r²SCAN+rVV10 run on TiF4 on unpassivated, bare Ru(0001), undissociated, 0.99 molecules/nm² finished: closest bonding distance of adsorbate Ti to surface Ru = 2.47 Å, closest bonding distance of adsorbate F to surface Ru = 2.13 Å, largest-magnitude change in Ti-F bond length on adsorption (signed) = 0.187 Å